| Crystal | Symmetry | System | Functional | Remark | Result |
|---|---|---|---|---|---|
| Mo3Al | Pm-3n | dissolved Ru, rich limits set by the pure elements or spontaneous vacancies, ignoring other compounds | RPBE on r²SCAN geometries | the same calculation in r2SCAN missed its lab check; this route is in doubt | equilibrium E$_{a}$ for Mo-vacancy-assisted diffusion from the ground-state site, Mo-rich 5.86 eV; equilibrium E$_{a}$ for Mo-vacancy-assisted diffusion from the ground-state site, Al-rich 5.55 eV |
| MoN | Pnma | dissolved Pt, rich limits set by the pure elements or spontaneous vacancies, ignoring other compounds | DFT-r2SCAN | this method missed its lab check; the perfect host can distort, which makes this less sure; this route is in doubt | equilibrium E$_{a}$ for Mo-vacancy-assisted diffusion from the ground-state site, Mo-rich 2.99 eV; equilibrium E$_{a}$ for Mo-vacancy-assisted diffusion from the ground-state site, N-rich 1.97 eV |
| hexagonal MoC | P$\bar{6}$m2 | Ni impurity, chemical-potential range limited by precipitation of the pure elements or by vacancies forming spontaneously, without other compounds as competing phases | RPBE on r²SCAN geometries | the same calculation in r2SCAN missed its lab check | equilibrium E$_{a}$ for Mo-vacancy-assisted diffusion from the ground-state site, Mo-rich 7.88 eV; equilibrium E$_{a}$ for C-vacancy-assisted diffusion from the ground-state site, Mo-rich 4.30 eV; equilibrium E$_{a}$ for Mo-vacancy-assisted diffusion from the ground-state site, C-rich 7.51 eV; equilibrium E$_{a}$ for C-vacancy-assisted diffusion from the ground-state site, C-rich 5.41 eV |
| MoP | P-6m2 | dissolved Be, rich limits set by the pure elements or spontaneous vacancies, ignoring other compounds | DFT-r2SCAN | this method missed its lab check; this route is in doubt | equilibrium E$_{a}$ for Mo-vacancy-assisted diffusion from the ground-state site, Mo-rich 8.46 eV; equilibrium E$_{a}$ for Mo-vacancy-assisted diffusion from the ground-state site, P-rich 4.65 eV |